DFT results

Within LDA, a neutral Si vacancy (site 3 of 4) in SnSi4CGe4 (Cm) (30-atom cell, from the pure elements) (remark: doubtful: it includes the strain energy of another functional's geometry) is found to have a ΔE<sub>f</sub> of 1.07 eV. A neutral N vacancy (site 3 of 6) in InGa2N3 (P3m1) (36-atom cell, from the pure elements) was studied in GGA-PBEsol, where its ΔE<sub>f</sub> equals 1.44 eV. The neutral point defect Vac<sub>Te</sub> (next to 3 Sc) in a sheet of BiSc<sub>3</sub>Se<sub>2</sub>Te<sub>3</sub>S (20-atom cell, from the pure elements) was studied in SevenNet-0 (machine-learned potential), where its ΔE<sub>f</sub> equals 1.73 eV. Within PET-MAD-S 1.6 (machine-learned potential), a neutral Sn-on-Ti antisite (next to 6 N) in Ti2SnCN2 (P3m1) (24-atom cell, from the pure elements) is found to have a ΔE<sub>f</sub> of 5.88 eV. The neutral point defect Nb<sub>Ta</sub> (site 1 of 2) in ordered Ta<sub>0.75</sub>Nb<sub>0.25</sub>S<sub>2</sub> (C2/m) (24-atom cell, from the pure elements) was studied in PET-MAD-S 1.6 (machine-learned potential) (remark: doubtful: it includes the strain energy of another functional's geometry), where its ΔE<sub>f</sub> equals -0.01 eV. Within PBE+D3(BJ), the neutral point defect Ga<sub>Sb</sub> (next to 3 Al and 1 Ga) in ordered Ga<sub>0.5</sub>Al<sub>0.5</sub>Sb (R3m) (28-atom cell, from the pure elements) (remark: doubtful: it includes the strain energy of another functional's geometry) is found to have a ΔE<sub>f</sub> of 1.83 eV. A neutral Li vacancy (14-fold site) in Li2Ga (Cmcm) (36-atom cell, Ga-rich) was studied in PET-OMat-S (machine-learned potential), where its ΔE<sub>f</sub> equals 0.23 eV. The neutral point defect Vac<sub>Te</sub> (site 1 of 8) in Ge<sub>2</sub>BiSb<sub>3</sub>Te<sub>8</sub> (P1) (28-atom cell, from the pure elements) was studied in LDA (remark: doubtful: it includes the strain energy of another functional's geometry), where its ΔE<sub>f</sub> equals 0.79 eV. Within GGA-PBE, the neutral point defect Se<sub>i</sub> in ordered W<sub>0.5</sub>Mo<sub>0.5</sub>Se<sub>0.5</sub>Te<sub>1.5</sub> (P3m1) (24-atom cell, from the pure elements) (remark: doubtful: it includes the strain energy of another functional's geometry) is found to have a ΔE<sub>f</sub> of 3.34 eV. Within GGA-PBE, the neutral point defect Vac<sub>Co</sub> in ordered Ta<sub>0.5</sub>Nb<sub>0.5</sub>Co<sub>2</sub> (F-43m) (24-atom cell, from the pure elements) is found to have a ΔE<sub>f</sub> of 2.13 eV. Within r2SCAN+rVV10, the neutral point defect Vac<sub>Ge</sub> (6-fold site) in Ge<sub>2</sub>SiN<sub>4</sub> (R3m) (28-atom cell, from the pure elements) is found to have a ΔE<sub>f</sub> of 7.13 eV. The neutral point defect Vac<sub>O</sub> (site 3 of 3) in GeSi<sub>2</sub>O<sub>6</sub> (C2) (36-atom cell, from the pure elements) was studied in GGA-PBEsol, where its ΔE<sub>f</sub> equals 4.12 eV. The neutral point defect Vac<sub>O</sub> (next to 1 Ge, 1 O, 1 Si and 1 Sn) in ordered Sn<sub>0.25</sub>Ge<sub>0.25</sub>Si<sub>0.5</sub>O<sub>2</sub> (Cmm2) (24-atom cell, from the pure elements) was studied in GGA-PBEsol, where its ΔE<sub>f</sub> equals 3.95 eV. The neutral point defect Vac<sub>O</sub> (site 2 of 2) in MgC<sub>4</sub>H<sub>4</sub>O<sub>4</sub> (C2) (26-atom cell, from the pure elements) was studied in GGA-PBEsol, where its ΔE<sub>f</sub> equals 4.96 eV. Within PET-OMat-S (machine-learned potential), the neutral point defect Vac<sub>Li</sub> in B1 lithium fluoride (54-atom cell, Li-rich) is found to have a ΔE<sub>f</sub> of 4.98 eV. The neutral point defect Te<sub>i</sub> in HfPtSe<sub>2</sub>Te<sub>2</sub> (P3m1) (24-atom cell, from the pure elements) was studied in optB88-vdW (remark: doubtful: it includes the strain energy of another functional's geometry), where its ΔE<sub>f</sub> equals 3.27 eV. Within r²SCAN, the neutral point defect H<sub>i</sub> in ZrNbW<sub>2</sub>N<sub>4</sub> (Pmm2) (32-atom cell, from the pure elements) (remark: doubtful: it includes the strain energy of another functional's geometry) is found to have a ΔE<sub>f</sub> of 1.63 eV. The neutral point defect Cd<sub>i</sub> in Cd<sub>3</sub>SSe<sub>2</sub> (I-4m2) (30-atom cell, from the pure elements) was studied in r²SCAN, where its ΔE<sub>f</sub> equals 2.43 eV. The neutral point defect Vac<sub>N</sub> (next to 2 Hf, 3 Ti and 1 Zr) in ordered Hf<sub>0.25</sub>Zr<sub>0.25</sub>Ti<sub>0.5</sub>N (I-4m2) (32-atom cell, from the pure elements) was studied in PET-MAD-S 1.6 (machine-learned potential), where its ΔE<sub>f</sub> equals 3.04 eV. Within MACE-MPA-0 (machine-learned potential), the neutral point defect Vac<sub>Mn</sub> in L12 MnNi<sub>3</sub> (Pm-3m) (32-atom cell, Ni-rich) is found to have a ΔE<sub>f</sub> of 1.60 eV. A neutral Cd vacancy in Cd2SeTe (P-4m2) (32-atom cell, from the pure elements) was studied in PBE+D3(BJ) (remark: doubtful: it includes the strain energy of another functional's geometry), where its ΔE<sub>f</sub> equals 2.22 eV. Within r²SCAN, the neutral point defect Vac<sub>N</sub> in Ta<sub>2</sub>NbN<sub>3</sub> (R32) (24-atom cell, from the pure elements) is found to have a ΔE<sub>f</sub> of 5.08 eV. Within LDA, the neutral point defect Vac<sub>Ge</sub> in ZnGeP<sub>2</sub> (zinc germanium diphosphide) (P-4m2) (32-atom cell, from the pure elements) (remark: doubtful: it includes the strain energy of another functional's geometry) is found to have a ΔE<sub>f</sub> of 4.10 eV. The neutral point defect In<sub>Sc</sub> (site 1 of 2) in ordered ScIn<sub>0.5</sub>Ga<sub>0.5</sub>O<sub>3</sub> (R3) (40-atom cell, from the pure elements) was studied in GGA-PBEsol, where its ΔE<sub>f</sub> equals 4.93 eV. The neutral point defect Vac<sub>La</sub> in LaB<sub>6</sub> (lanthanum hexaboride) (Pm-3m) (28-atom cell, B-rich) was studied in r²SCAN, where its ΔE<sub>f</sub> equals -0.04 eV. Within SevenNet-l3i5 (machine-learned potential), the neutral point defect Vac<sub>B</sub> (next to 5 B and 1 C) in rhombohedral tetraboron carbide (R-3m) (60-atom cell, C-rich) is found to have a ΔE<sub>f</sub> of 2.93 eV. The neutral point defect Vac<sub>Sb</sub> (site 1 of 2) in a sheet of GeSb<sub>2</sub>Te<sub>4</sub> (GST-124) (28-atom cell, from the pure elements) was studied in PET-OMat-S (machine-learned potential), where its ΔE<sub>f</sub> equals 0.59 eV. The neutral point defect Ga<sub>Al</sub> in Li<sub>3</sub>Al<sub>2</sub>GaO<sub>6</sub> (C2/m) (48-atom cell, from the pure elements) was studied in GGA-PBEsol, where its ΔE<sub>f</sub> equals 3.02 eV. A neutral Ni vacancy in MnNiP (P-62m) (27-atom cell, from the pure elements) was studied in GGA-PBEsol, where its ΔE<sub>f</sub> equals 1.16 eV. Within GGA-PBE, the neutral point defect Vac<sub>N</sub> (site 2 of 3) in ordered Sc<sub>0.8</sub>In<sub>0.2</sub>N (Immm) (30-atom cell, from the pure elements) is found to have a ΔE<sub>f</sub> of 2.20 eV. The neutral point defect Vac<sub>Sn</sub> (site 3 of 4) in ordered Si<sub>0.5</sub>Sn<sub>0.5</sub> (P1) (32-atom cell, Si-rich) was studied in GGA-PBE (remark: doubtful: it includes the strain energy of another functional's geometry), where its ΔE<sub>f</sub> equals 0.26 eV. The neutral point defect Mo<sub>W</sub> (next to 2 Se, 4 Te and 2 W) in ordered W<sub>0.75</sub>Mo<sub>0.25</sub>SeTe (Pm) (24-atom cell, from the pure elements) was studied in r²SCAN (remark: doubtful: it includes the strain energy of another functional's geometry), where its ΔE<sub>f</sub> equals -0.51 eV.